| Crystal | Space group | System | Method | Remark | Result |
|---|---|---|---|---|---|
| BiCaLi(100) | Pnma | 3.8 Å thin film | HSE12s | - | electron affinity (EA) 1.90 eV |
| In2Ga4Te5Se | - | sheet | EV93 | doubtful | ionization potential 4.82 eV |